First-principles data

At the HSE06 level, interstitial Cd in diamond cubic Si (Fd-3m) (charge +1, spin 1/2, about Td symmetry, nucleus: Si with 4 Si at 2.35 to 2.46 Å and 1 Cd at 2.80 Å, 2.8 Å from the atom with the most spin, mean of 6 alike) (remark: this charge is never the stable one; probably depends on the cell's size; the isotropic part lacks core polarization) shows a smallest-magnitude principal value of the ²⁹Si hyperfine tensor of -18.7 MHz, a middle principal silicon-29 HFC value by magnitude of -19.1 MHz and a ²⁹Si principal hyperfine coupling constant of largest magnitude of -19.3 MHz.